Simulation summary

Ca2CdO3 [No. 12], La at the Ca position / a hydrogen-like model (on r2SCAN's band mass) (remark: a hydrogen-like estimate) / La donor level below the conduction band minimum (HSE06) 0.02 eV / depth of the deepest CTL from the closest band edge (HSE06 hybrid functional) 0.02 eV